First-principles data

[r²SCAN+rVV10] Fe2SSe in P4mm, Cl substituting for S, 1 in 8 (remark: doubtful): cell parameter a = 3.601 Å, unit-cell parameter c = 5.212 Å, change in average atomic volume = -0.100 %
[HSE06 hybrid DFT] α-OsP4 in P2_1/c, no. 14, neutral lithium interstitial, 30-atom cell: theoretical widest gap in the density of states around EF = 0.918 eV, theoretical energy gap between occupied and unoccupied states = 0.000 eV [observed: undoped OsP4 (r, CdP4 type, P21/c): band gap 0.4 eV (powder, 300 to 500 K, thermal gap, twice the resistivity activation energy, resistivity vs temperature)]
[DFT (PBEsol)] kesterite-type SnZnCu2S4, silver on the zinc site, 1 in 4: substitution energy E_sub = 1.45 eV
[PET-MAD-S 1.6 (machine-learned potential)] Rh6LaGe3As in P-6m2, no. 187, bismuth on the germanium site, 1 in 9: substitution energy E_sub = 1.79 eV